Computed values

[HSE06 on r²SCAN geometries] amorphous InGaZnO4 of low density (5.24 g/cm³), O atom (bonded to 2 Ga and 1 Zn at 1.83 to 1.93 Å), defect-free, quenched sample 3 (remark: such values missed their lab check; a learned potential made the glass): ¹⁷O NMR quadrupolar coupling parameter C_Q = 4.33 MHz